At the r²SCAN with spin–orbit coupling level, 2H-Ge0.5Si0.5 (remark: The undoped crystal's own electrons and holes change the coefficient by 10 μV/K or more up to 10¹⁸ per cm³ at 600 K and up to 10¹⁹ at 900 K, and the second set's often at heavier doping and lower temperature too. Those values, of which some even have their sign reversed, hang on the gap, and on giving electrons and holes the same relaxation time. r2SCAN usually makes a gap too narrow. HSE06 gives these bands a gap of 0.91 eV) shows a thermoelectric power of the undoped crystal at 300 K of -246 μV K⁻¹. According to r²SCAN with HSE06 band edges, Mg on In's site in Ag2InAlO4 (P-3m1) (in equilibrium with the phases into which the crystal would decompose) has a formation energy (charge 0, Fermi level at VBM) of 0.82 eV and a formation energy (charge -1, Fermi level at VBM) of 0.99 eV. At the r²SCAN with HSE06 band edges level, the In_i defect in ordered In1.5Ga0.5O3 (#148) (in the growth that favours it most) (remark: further charges may be stable) shows a defect formation energy E^f for a mid-gap Fermi level of -0.51 eV. At the r²SCAN level, Zr3IrAl3Si2 (#189) shows an electric field gradient Vzz at Ir of -0.90 ×10²¹ V/m² and an iridium electric field gradient (EFG) asymmetry parameter of 0.00. At the r²SCAN level, NaNd(SO4)2 (#2) (at 300 K) shows a percent of heat-carrying phonon scattering due to four-phonon processes of 14 and a wave-like tunneling share of κL in percent of 21. At the r²SCAN+rVV10 level, Bi2Ru2O7(100)/Pd4S(001) (remark: the work of separation and contact potential missed their lab checks) shows a work of separation (WoS) of 1.64 J/m2 and a contact potential difference of 0.11 eV. According to r²SCAN, RbAu(SO4)2 (P-1) has an Au quadrupolar coupling constant CQ (absolute value) of 102 MHz and an Au NQR frequency ν_NQR (highest line) of 52.2 MHz. According to r²SCAN, 193Ir Mössbauer spectroscopy of Mg2Ir2In (#71) has a ΔEQ(Ir) of -4.41 mm/s, an electric field gradient Vzz at Ir of -28.1 ×10²¹ V/m² and an iridium electric field gradient (EFG) asymmetry parameter of 0.32. According to r²SCAN, 197Au Mössbauer spectroscopy of Sr8AuGa2 (#8) has a ΔEQ(Au) of 2.23 mm/s, an electric field gradient Vzz at Au of 18.2 ×10²¹ V/m² and a gold electric field gradient (EFG) asymmetry parameter of 1. According to r²SCAN, 193Ir Mössbauer spectroscopy of CaIr4B4 (#137) has a ΔEQ(Ir) of 1.77 mm/s, an electric field gradient Vzz at Ir of 10.5 ×10²¹ V/m² and an iridium electric field gradient (EFG) asymmetry parameter of 0.75. According to r²SCAN, CeSnOS2 (P4/nmm) has a Bader volume averaged over Ce sites of 17.5 Å^3, a Bader volume averaged over Sn sites of 19.8 Å^3, a Bader volume averaged over O sites of 11.5 Å^3 and a Bader volume averaged over S sites of 27.2 Å^3. At the r²SCAN+rVV10 level, Pnma Ni2Si(100) on Pm-3m K3AuO(100) (remark: this method failed a lab check: work of separation) shows a work of separation (WoS) of 1.83 J/m2. According to r²SCAN with spin–orbit coupling, valence-band holes in ordered InTe0.5Se0.5 (#187) (remark: The undoped crystal's own electrons and holes change the coefficient by 10 μV/K or more up to 10¹⁸ per cm³ at 600 K and up to 10¹⁹ at 900 K, and the second set's often at heavier doping and lower temperature too. Those values, of which some even have their sign reversed, hang on the gap, and on giving electrons and holes the same relaxation time. r2SCAN usually makes a gap too narrow. HSE06 gives these bands a gap of 0.59 eV) has a 600 K Seebeck coefficient when doped to 1e+21 carriers per cubic centimeter of 31 μV K⁻¹. According to r²SCAN with spin–orbit coupling, Ti5Co6Zn (#71) has a magnetic anisotropy constant K of 0.016 MJ/m³, a magnetocrystalline anisotropy energy of 0.0026 meV per magnetic atom, an anisotropy field Ba of 0.14 T, a magnetic hardness parameter κ of 0.48 and an upper limit of the energy product of 18 kJ/m³. According to DD-RSH-CAM, the Li_Sr defect in Sr2GaNbO6 (#87) has a transition level ε(-/0) measured from the VBM of 1.47 eV and a transition level ε(-/0) measured down from the CBM of 4.65 eV. At the r²SCAN with spin–orbit coupling level, Hf4FeNi (#97) shows an orbital moment μL of Hf for spins parallel to the c axis of -0.020 Bohr magnetons, a μ_orb of Hf (spins ∥ [110]) of -0.009 Bohr magnetons, a μ_orb of Fe (spins ∥ [110]) of 0.011 Bohr magnetons and a μ_orb of Ni (spins ∥ [110]) of 0.010 Bohr magnetons. According to r²SCAN+rVV10 with HSE06 band edges, the Mn_V defect in V2O3(SeO3)2 (#14) (site 4e at 0.04 0.17 0.43) (remark: further charges may be stable) has a transition level ε(0/+) measured from the VBM of 1.02 eV and a transition level ε(0/+) measured down from the CBM of 2.28 eV. According to r²SCAN+U, Co(VO)2(PO4)2·4H2O (#2) (at 300 K) has a lattice thermal conductivity of 3.9 W/m-K, a κL (isotopically pure) of 3.9 W/m-K, a lattice thermal diffusivity (D_lat) of 1.6 mm²/s and an anharmonic phonon linewidth as a percentage of phonon frequency (weighted by heat capacity) of 3.3. According to r²SCAN with spin–orbit coupling, V3Mo2Cr2 (#12) has a Cr orbital moment for magnetization along the b axis of -0.012 Bohr magnetons, a Mo orbital moment for magnetization along [−0.68 0 1] of -0.004 Bohr magnetons and a Cr orbital moment for magnetization along [−0.68 0 1] of -0.012 Bohr magnetons. At the GW (G₀W₀@r²SCAN) level, SrZnAsF (#129) shows a calculated energy band gap of 1.86 eV. At the r²SCAN+rVV10 with HSE06 band edges level, the InAs(100)/AlSb(100) heterojunction, coincidence cell 2 shows a VBO (InAs − AlSb) of -0.11 eV. In experiments on the interface of InAs with AlSb, the valence band offset is 0.11 eV (AlSb's edge is the higher, 300 K). According to HSE06 with spin–orbit coupling, YbB6 (Pm-3m) has an intrinsic conductivity normalised by the relaxation time τ at 300 K of 13 ×10¹⁸ per Ω m s, an intrinsic conductivity normalised by the relaxation time τ at 600 K of 28 ×10¹⁸ per Ω m s and an intrinsic conductivity normalised by the relaxation time τ at 900 K of 42 ×10¹⁸ per Ω m s. At the HSE06 with spin–orbit coupling level, MgIn2Se4 (R-3m) shows an intrinsic S at T = 600 K (DOS scattering model) of -969 μV K⁻¹. According to r²SCAN, La5Sn3S (P63/mcm) has a stiffness constant D in the magnon dispersion E = Dq² of 585 meV Å² and an exchange stiffness A of 0.71 pJ/m.